First-principles data

Within AM05, LaY5As6 (#12) (remark: doubtful: it includes the strain energy of another functional's geometry) is found to have a formation energy of -1.53 eV/atom.
The (100) facet of Hg2ZnTe3 (#119) (4.5 Å slab) was studied in r2SCAN+D3(BJ), where its electron affinity equals 3.53 eV.
Within HSE06+D3(BJ), Cu2Sb2Se5 (#12) is found to have a density of states within about 0.2 eV of the Fermi level of 0.444 states/eV per atom.
Within LDA, the (110) facet of TiMn2Al (#225) (4.2 Å slab) (remark: doubtful) is found to have a work function of 4.19 eV.
Mn4VFeGe2N2 (#97) was studied in BEEF-vdW (remark: doubtful), where its formation energy equals -0.25 eV/atom.
The (010) facet of BaMgO2 (#62) (5.2 Å slab) was studied in HSE06, where its computed band gap equals 3.14 eV.
CdIn2SnAsP3 (#8) was studied in r2SCAN, where its shear modulus (Hill average) equals 31.74 GPa, its Young's modulus (Hill average) equals 81.75 GPa, its energy of mixing from CdIn2SnAs4 and CdIn2SnP4 in the I-42m structure equals 2.766 meV/atom, its Poisson's ratio (Hill average) equals 0.288, its longitudinal speed of sound in a polycrystal equals 4.632 km/s and its transverse speed of sound in a polycrystal equals 2.529 km/s.
Within PBEsol, a neutral Mo-on-Nb antisite (8-fold site) in Nb2MoRu4Ag (#123) (32-atom supercell) is found to have a density of states within about 0.4 eV of the Fermi level of 0.703 states/eV per atom.